When Ca3In2O6 (C2/m) is calculated with r2SCAN, the formation enthalpy is -2.55 eV/atom.

We ran r2SCAN+rVV10 on the (0001) surface of BaAlSi (P-6m2) and found that its surface energy σ is 0.97 J/m^2.

We ran our DFT code (PBE-D4) on the ZIF built from Zn nodes and linkers having Br in position 2 and Cl in positions 4 and 5 and found that its index of refraction (n) is 1.506, its static permittivity is 2.58 and its diameter of the largest included sphere (Di) is 9.06 Å.

When the (11-20) facet of Chevrel-phase HgMo6S8 is calculated with r2SCAN, the workfunction is 5.32 eV.

We ran HSE06+D3 on Hg3UCl12 (P-31m) and found that its calculated bandgap is 2.77 eV.

We ran r2SCAN+rVV10 on KBaP7 (P21/m) and found that its ρ is 2.57 g/cm3, its energy relative to competing phases is 32 meV per atom and its cohesive energy per atom is 3.65 eV/atom.

We ran HSE06 on YAlF6 (R-3) and found that its calculated bandgap is 10.21 eV.

We ran r2SCAN+rVV10 on RbKS (Pnma) and found that its formation enthalpy is -1.27 eV/atom.

When MgCo2P2 (I4/mmm) is calculated with r2SCAN, the formation enthalpy is -0.58 eV/atom.

When NaLu2Ir (Fm-3m) is calculated with PBE, the ρ is 11.04 g/cm3, the energy relative to competing phases is 249 meV per atom, the cohesive energy per atom is 4.52 eV/atom and the density of states at the Fermi energy is 0.55 per eV per atom.

When the NV⁻ centre (cap: 3 × Ge) in (−2, −2, +0.5)%-strained 3C-SiC is calculated with VASP (PBE, k-mesh), the zero-phonon line is 1.002 eV, the radiative lifetime is 97.0 ns and the permanent dipole moment change Δμz is 1.65 D.

When Cu–0.102% Ag with a grain size of 80 nm and Σ5(310) grain boundaries is calculated with our DFT code (PBE) with saddles, the solute concentration in the bulk of the grains is 0.002 at% and the segregation energy E_seg is -0.693 eV.